Simulation summary

formula  space group  system  method  remark  result
trigonal PtLaSbO$_6$  P312  -  MACE-MPA-0+D3(BJ) (machine-learned potential)  -  C$_{44}$ 51.28 GPa; ν$_{VRH}$ 0.345; polycrystalline longitudinal sound velocity 5.184 km s⁻¹; transverse wave speed c$_T$ in a polycrystalline solid 2.521 km s⁻¹; elastic Debye temperature θ$_D$ 349.9 K
orthorhombic Ag$_3$BrI$_2$  Imm2  -  PET-OMAD-S (machine-learned potential)  -  lowest optical phonon frequency at Γ (imaginary shown as negative) 19.65 cm⁻¹
tetragonal CuRh$_4$  I4/m  -  r2SCAN  -  theoretical energy band gap 0.00 eV
ZrNbFe2AsP  Pmn21  -  HSE06  -  theoretical energy band gap 0.00 eV
cubic Mg$_2$Ca$_6$O  Fm$\bar{3}$m  -  MACE-MPA-0 (machine-learned potential)  -  cell volume per atom 30.5 Å³ per atom
orthorhombic ordered CdSe$_{0.4}$Te$_{0.6}$  Imm2  neutral Vac$_{Te}$ center (site 2 of 2), 30-atom cell, from the pure elements  r2SCAN  -  formation enthalpy 2.77 eV
ScI3  R-3  sheet, 4 layers  HSE06+D3  -  theoretical direct band gap 3.419 eV
monoclinic ordered PtS$_{0.75}$Se$_{1.25}$  Pm  two-dimensional crystal, 1 layer  HSE06+D3  doubtful  ionisation energy 6.24 eV